Computed values

LiCrS₂ in P3̄m1 by r²SCAN => mean atoms-in-molecules (AIM) basin volume for Li 3.5 Å3, mean atoms-in-molecules (AIM) basin volume for Cr 9.5 Å3, mean atoms-in-molecules (AIM) basin volume for S 25.0 Å3
KLiYF5 in P21/c by r²SCAN => mean atoms-in-molecules (AIM) basin volume for K 18.8 Å3, mean atoms-in-molecules (AIM) basin volume for Li 3.0 Å3, mean atoms-in-molecules (AIM) basin volume for Y 11.6 Å3, mean atoms-in-molecules (AIM) basin volume for F 15.2 Å3
BaZn₃ in Pmmn by r²SCAN => mean atoms-in-molecules (AIM) basin volume for Ba 31.4 Å3, mean atoms-in-molecules (AIM) basin volume for Zn 22.0 Å3
SrCu9Ge4 in I4/mcm by r²SCAN => mean atoms-in-molecules (AIM) basin volume for Sr 18.0 Å3, mean atoms-in-molecules (AIM) basin volume for Cu 12.7 Å3, mean atoms-in-molecules (AIM) basin volume for Ge 17.0 Å3